Simulation summary

formula	space group	case	method	calculated bandgap energy [eV]
RuNiGe2	P21	(0 0 1) surface plane, 4.7 Å film	revPBE	0.00